Computed values

amorphous SnO2, reaction Sn-O + H2O → Sn-OH + H-O of one molecule with one Sn-O bond, at one 2.05 Å bond picked as typical, with the attacked Sn bonded to 6 O, and the leaving O to 3 Sn at angles of 102° and 130° to the bond, with the molecule beside it, before it reacts by r²SCAN+rVV10 (remark: a learned potential made the glass; other bonds change too) → distance from the attacked Sn to the leaving O 2.42 Å, distance from the attacked Sn to the molecule's O 2.90 Å, distance from the molecule's O to the transferred H 1.04 Å, distance from the leaving O to the transferred H 1.42 Å